First-principles data

When the (1 1 0) face of PtNiSi₂ (P4mm) (9.2 Å slab) is calculated with DFT-r2SCAN, the mean distance to the nearest neighbour is 2.337 Å, the distance between the film's outermost nuclei is 7.176 Å and the shortest distance between two atoms is 2.271 Å.